Simulation summary

When AcInN2 (Pna2_1) is calculated with HSE06 hybrid DFT, the magnetic moment is 0.0 Bohr magnetons per atom.

We ran HSEsol on SrNdGaO4 (Aem2) (remark: 4f moments left out) and found that its magnetic moment is 0.0 Bohr magnetons per atom.

When AcTaO4 (Pnma) is calculated with HSE06 hybrid DFT, the magnetic moment is 0.0 Bohr magnetons per atom.

We ran HSE06 hybrid DFT on NaGaO2 (sodium metagallate) (Pna2_1) and found that its magnetic moment is 0.0 Bohr magnetons per atom.

We ran revTPSS on Ta3Au (P4/nmm) and found that its magnetic moment is 0.0 Bohr magnetons per atom.

We ran r2SCAN+U on LiMg2AlV4O8 (I4/mmm) and found that its magnetic moment is 0.0 Bohr magnetons per atom.

When ordered ThTe1.5Se0.5 (P2_1/m) is calculated with r2SCAN+rVV10, the magnetic moment is 0.0 Bohr magnetons per atom.

We ran DFT (PBEsol) on BaZr5TlN (Pmmn) and found that its magnetic moment is 0.0 Bohr magnetons per atom.